{"compound": "low-density a-InGaZnO4 model with ρ = 5.53 g·cm⁻³", "system": "In atom (with a share of the trapped electrons; neighbours O at 2.18, 2.20, 2.22 and 2.25 Å; nearest metal In at 2.80 Å; 2.76 Å from the defect) at interstitial H (charge -1; as a hydroxyl; nearest metals Ga at 2.4 Å, In at 2.6 Å, In at 2.8 Å, Ga at 2.8 Å and In at 2.8 Å)", "method": "r2SCAN", "remark": "a learned potential made the glass; the structure isn't a minimum in HSE06; metals trap two of the electrons, and in HSE06 such forms are almost never as stable as charge +1; includes a lasting rearrangement of the glass", "additional s electron count in the atom's sphere compared with its defect-free value": 0.11}